Computed values

formula  space group  method  heat of formation [eV atom⁻¹]
SrPbZrTiO$_6$  Pmm2  GGA-PBE  -2.79